Computed values

| Formula | Space group | Case | Functional | Result |
|---|---|---|---|---|
| Ti2HfCN2 | P3m1 | -4.5% biaxial strain in the (11-20) plane, other dimensions held | PET-OMAD-S (machine-learned potential) | E_strain 88.64 meV atom⁻¹; mean in-plane stress σ_∥ (positive = tensile) -34.57 GPa |
| t-HfO2 | - | ε_[001] = -1%, uniaxial | PET-OMat-S (machine-learned potential) | E_strain 0.912 meV atom⁻¹; uniaxial stress σ (positive in tension) -2.715 GPa |
| Sn2GeSiO8 | Cmmm | +1.5% uniaxial strain along [010] | PBEsol | E_strain 2.819 meV atom⁻¹; uniaxial stress σ (positive in tension) 6.150 GPa |
| Ca3GeS | Imma | -1.5% uniaxial strain along [010] | LDA | E_strain 1.013 meV atom⁻¹; uniaxial stress σ (positive in tension) -0.815 GPa |